## CsKTi2O12I2 (C2), +2.4% biaxial strain in the (001) plane, other dimensions held
DFT (r2SCAN) results
calculated energy band gap: 2.4 eV